- amorphous-phase InGaZnO4, Ga atom (bonded to 4 O; 3.77 Å from the defect) at an O vacancy (charge +2; the missing O was bonded to 3 In and 1 Zn; nearest metals In at 2.2 Å, In at 2.4 Å, Zn at 2.5 Å, In at 2.5 Å and Zn at 3.1 Å): HSE06 on r2SCAN geometries (remark: such values missed their lab check; a learned potential made the glass) ⁷¹Ga NMR quadrupolar coupling parameter C_Q -18.1 MHz